DFT results

formula & space group & system & theory & remark & a_iso for calcium-43 [MHz] & anisotropic ⁴³Ca hyperfine constant b (A∥ = a + 2b) [MHz] \\
\hline
2H-aluminium nitride & - & V_N-Ca_Al associate, charge +1, spin 1/2, about Cs symmetry, nucleus: Ca with 4 N at 2.19 to 2.87 Å, part of the defect, 3.11 Å from the atom with the most spin & r2SCAN on HSE06 geometries & the isotropic part lacks core polarization & -52.9 & -7.02 \\
wurtzite GaN & P63mc & Ca on Ga's site next to Fe on Ga's site, charge +1, spin 5/2, about Cs symmetry, nucleus: Ca with 4 N at 2.20 to 2.31 Å, part of the defect, 3.2 Å from the atom with the most spin & r2SCAN on HSE06 geometries & the ground state is unsure; the isotropic part lacks core polarization & -1.49 & -1.09 \\
monoclinic hafnium(IV) oxide & P21/c, #14 & W_Hf-Ca_Hf associate, charge +1, spin 1/2, about C1 symmetry, nucleus: Ca with 7 O at 2.22 to 2.43 Å, part of the defect, 2.27 Å from the atom with the most spin & HSE06 & this charge is never the stable one; the isotropic part lacks core polarization & 0.69 & -0.56 \\
α-aluminum(III) oxide & - & Ca_Al-C_O associate, charge 0, spin 1/2, about C1 symmetry, nucleus: Ca with 5 O at 2.10 to 2.48 Å and 1 C at 2.31 Å, part of the defect, 2.31 Å from the atom with the most spin & r2SCAN on HSE06 geometries & this charge is never the stable one; the isotropic part lacks core polarization & 4.16 & -0.94 \\
β-gallium sesquioxide & - & Si_Ga-Ca_Ga associate, charge +1, spin 1/2, on the Ga site with 4 O at a mean 1.84 Å and the Ga site with 6 O at a mean 2.00 Å, about C1 symmetry, nucleus: Ca with 6 O at 2.18 to 2.32 Å, part of the defect, 2.32 Å from the atom with the most spin & HSE06 & the isotropic part lacks core polarization & 2.43 & -0.28 \\
cubic yttrium sesquioxide & Ia-3, #206 & F_O-Ca_Y associate, charge -1, spin 1/2, on the Y site with 6 O at a mean 2.28 Å, about C1 symmetry, nucleus: Ca with 5 O at 2.27 to 2.38 Å and 1 F at 2.30 Å, part of the defect, 4.24 Å from the atom with the most spin & HSE06 & the isotropic part lacks core polarization & -1.88 & -0.09 \\